Simulation summary

crystal, space group, case, functional, result
TaV, "P2₁/m, no. 11", "(100) surface, 5.5 Å thick film", DFT-PBE, DOS within ~0.2 eV of E_F 1.433 states/eV per atom
ordered Cd₀.₅Zn₀.₅Sn₀.₅Ge₀.₅O₃, "R3, no. 146", -, DFT-r2SCAN, mean atomic volume 11.3 A^3/atom
ordered In₀.₅GaAl₀.₅O₃, "R3, no. 146", "Hg atom occupying an In lattice site (Hg_In), 1 in every 4 substituted", DFT-PBE, lattice constant a 5.137 angstrom; lattice parameter c 13.80 angstrom; average nearest-neighbor distance at the 6-coordinate dopant site 2.318 angstrom; lattice volume change on a per-atom basis 0.809 %
vanadium monoboride, -, "(001)-cut slab, roughly 9 Å in thickness, outermost V sites occupied by Ni", DFT-PBE, average nearest-neighbor distance 1.950 angstrom; thickness d from the bottommost to the topmost atom 7.253 angstrom; nearest-neighbor distance between a substituted site and the rest of the film 2.066 angstrom
copper, "Fm3̄m, no. 225", "substitutional Nb atom (Nb_Cu), 1 in every 27 substituted", DFT-r2SCAN, DOS within ~0.4 eV of E_F 0.424 states/eV per atom
Cd₂Zn₄S₃Se₃, "Cm, no. 8", -, DFT-r2SCAN, ΔH_f -0.85 eV per atom
ordered ZnS₀.₅Se₀.₅, "R3m, no. 160", "(112̄0) surface, 4.0 Å thick film", DFT-PBE, ionization energy 5.98 eV
CdHfCl₆, "R3, no. 146", "2D sheet, 3-layer", DFT-HSE06, computed bandgap energy 5.05 eV